Calculated properties

Task: estimate the RPBE+D4 result for substitutional Ta on the Co site at the coincidence-site-lattice interface between Si-terminated CoSi2(111) and bilayer graphene (a single solute atom per 1.10 nm², 3:7 in-plane cell ratio, misoriented by 10.9°, graphene strained 0.1%/0.1%) (remark: not checked against measurements; an idealized interface, with no sites tried inside the graphene; a lower, rearranged form isn't counted).
Answer: segregation energy from its most stable form, off the lattice sites beside an empty Co site, in bulk CoSi2 (negative if bound) (most stable site) -1.50 eV

Q: What does r²SCAN give for W substituting for Co at the coincidence interface of Si-terminated CoSi2(111) with N-terminated WC-type TaN(0001) (solute in place of Co, 0.6 Å away from the interface plane, areal density one solute per 0.86 nm², 7:12 cell matching, rotation angle 10.9°, TaN in-plane strains of -2.2% and -2.2%) (remark: not checked against measurements; an idealized interface, with no sites tried inside the TaN; a lower structure may exist; the clean interface may be only metastable)?
A: The segregation energy from its most stable form, off the lattice sites beside an empty Co site, in bulk CoSi2 (negative if bound) is -2.53 eV.